r2SCAN+rVV10 predicts that a single S atom adsorbed on Zn(0001) has a distance to the nearest Zn atom (at the easiest hop's saddle) of 2.28 Å, a height above the clean surface's outermost atom (at the easiest hop's saddle) of 1.82 Å, a Bader charge (at the easiest hop's saddle) of -0.85 e and a magnitude of its Hirshfeld spin moment (at the easiest hop's saddle) of 0.00 μB.

RPBE on rescaled r2SCAN geometries predicts that O at a vacancy trap on the Mo sublattice of MoP (P-6m2) (O next to 2 Mo and 4 P) (remark: not checked against measurements) has a binding energy of interstitial O to the vacancy (positive if they attract, without zero-point energy) of 1.01 eV and a binding energy of interstitial O to the vacancy (positive if they attract, with zero-point energy from r2SCAN) of 1.03 eV.

rev-vdW-DF2 on r2SCAN+rVV10 geometries gives the reaction Ta-N + H2 → Ta-H + H-N of one molecule with one Ta-N bond in amorphous Ta3N5 (at one 2.18 Å bond picked as typical, with the attacked Ta bonded to 6 N, and the leaving N to 3 Ta at angles of 92° and 95° to the bond) (remark: not checked against measurements; a learned potential made the glass; the search is unsure in glasses with a metal) an energy of the molecule beside the bond before it reacts (relative to the free gas and the empty glass) of 1.44 eV.

LAK on r2SCAN geometries gives an H atom (of a hydroxyl; nearest O at 1.013 and 1.65 Å; its O has Ga at 1.85 Å (which has 4 O), In at 2.35 Å (6 O), In at 2.49 Å (6 O)) at interstitial H (charge +1; as a hydroxyl; nearest metals Ga at 2.4 Å, In at 2.8 Å, Ga at 2.8 Å, In at 3.0 Å and Ga at 3.1 Å) in amorphous indium-gallium oxide (1:2 In:Ga) (remark: such values missed their lab check, which had only other elements; a learned potential made the glass) a quadrupole coupling C_Q of ²H of 0.168 MHz and a field-gradient asymmetry η of 0.06.